ordered Cd0.25Zn0.75Se (space group Pmm2) by PBEsol -> frequency of the lowest Γ-point optical mode (negative values denote imaginary frequencies) 45.08 cm⁻¹, average lattice thermal conductivity at 300 K 7.710 W/(m·K), isotopically pure lattice thermal conductivity κ_pure at 300 K, averaged over x, y and z 7.906 W/(m·K)
O8Sc4Ti (space group C2/m) by HSE06 -> calculated smallest valence-to-conduction band gap at the same k-point 4.559 eV
Cu2CdGeSe2Te2 (space group Fmm2) by r2SCAN (remark: doubtful: the gap is so narrow that the bands may be crossed or inverted) -> calculated smallest valence-to-conduction band gap at the same k-point 0.022 eV
Ga2O4Zn spinel, -1.5% uniaxial strain parallel to [111] by PBEsol -> elastic strain energy 2.021 meV/atom, uniaxial stress (tension positive) -4.141 GPa
ordered Ba0.75Sr0.25GaSi (space group P-6m2) by GAM -> DOS near E_F (about ±0.4 eV) 0.492 states/eV per atom, alloy formation enthalpy from the P-6m2 parent compounds SrGaSi and BaGaSi 6.346 meV/atom
BaCa5Sr3Mg3 (space group Cmm2) by r2SCAN -> mean atomic volume 42.2 Å^3/atom
As2SSn2Te4 (space group P-3m1), at the lattice parameters of Sn2Sb2STe4 by LDA -> calculated band gap 0.21 eV
AlB2BaGaO7 (space group R3) by rMGGAC -> calculated band gap 5.35 eV
BaCuZn3 (space group I4mm) by r2SCAN -> heat of formation -0.12 eV per atom
Co2Ga2LaZr (space group P-3m1) by MACE-MPA-0 (machine-learned potential) -> elastic constant C44 38.33 GPa, Hill-averaged Poisson ratio 0.271, longitudinal wave speed c_L in a polycrystal 4.314 km s⁻¹, polycrystalline transverse sound velocity 2.419 km s⁻¹, Debye temperature from elastic wave velocities 300.3 K
Ga2AlNP2 (space group I-4m2), +3% uniaxial strain along [001], other dimensions held by r2SCAN -> elastic strain energy 7.737 meV/atom, uniaxial stress (tension positive) 4.794 GPa
LuO8ScV2 (space group I-4m2) by r2SCAN+D3(BJ)-ATM -> m_e* 1.13 m₀
SiGe (space group Pnnm) by PBEsol -> polycrystalline transverse sound velocity 3.781 km s⁻¹, Debye temperature from elastic wave velocities 449.7 K
Si3C (space group R3m), at 5 GPa by GFN1-xTB (tight binding) -> DOS near E_F (about ±0.2 eV) 0.141 states/eV per atom
NiAu7 (space group Fm-3m) by PET-OMat-S (machine-learned potential) -> longitudinal wave speed c_L in a polycrystal 3.037 km s⁻¹, polycrystalline transverse sound velocity 0.918 km s⁻¹, Debye temperature from elastic wave velocities 120.9 K
ordered AlP0.25As0.5Sb0.25 (space group R3m) by r2SCAN -> frequency of the lowest Γ-point optical mode (negative values denote imaginary frequencies) 52.96 cm⁻¹, average lattice thermal conductivity at 300 K 37.06 W/(m·K), κ_ph(300 K) perpendicular to the c axis 44.96 W/(m·K), isotopically pure lattice thermal conductivity κ_pure at 300 K, averaged over x, y and z 37.45 W/(m·K)
SnHfO4 (space group Pmmm) by HSE06 -> calculated band gap 3.84 eV
ordered Mg0.75Zn0.25Te (space group P-43m), +3% biaxial strain parallel to (111) by r2SCAN -> frequency of the lowest Γ-point optical mode (negative values denote imaginary frequencies) 61.10 cm⁻¹, direction-averaged optical dielectric constant 5.590, long-wavelength index of refraction (isotropic average) 2.364, birefringence (n_e − n_o) -0.023
BrH3Si (space group Cmc21), P = 4 GPa by rVV10 -> mean atomic volume 13.6 Å^3/atom
Sn8S3Se4Te (space group R3m) by PET-MAD-S 1.6 (machine-learned potential) -> heat of formation -0.40 eV per atom
CoErSi (space group P4/nmm) by SevenNet-0 (machine-learned potential) (remark: without LO-TO splitting) -> highest optical phonon frequency at Γ 355 cm⁻¹
NiSc2Zn (space group P4/mmm) by r2SCAN (remark: without LO-TO splitting) -> highest optical phonon frequency at Γ 252 cm⁻¹
AgGaO2 (space group I-42d), +2.4% uniaxial strain parallel to [110] by HSE06 -> calculated smallest valence-to-conduction band gap at the same k-point 1.802 eV, elastic strain energy 1.832 meV/atom, uniaxial stress (tension positive) 1.744 GPa [observed: unstrained AgGaO2 (β, Pna21): band gap 2.1 eV]
ordered Hg0.5Zn0.5Se (space group Cm) by PET-MAD-S 1.6 (machine-learned potential) -> compression modulus 53 GPa